First-principles data

According to r²SCAN, Fe4GeMo4Si3 (001) (Pmn2_1) has a surface energy σ of 2.58 J/m².

According to r²SCAN, AlAu5Li2 (010) (Pbam) has a surface energy σ of 0.99 J/m².

At the r²SCAN+rVV10 level, the (01-15) surface of CsRb2TlAt4 (R-3m) shows a surface energy σ of 0.21 J/m².

According to r²SCAN, S3Sb2SeTl2 (100) (P-1) has a surface energy σ of 0.06 J/m².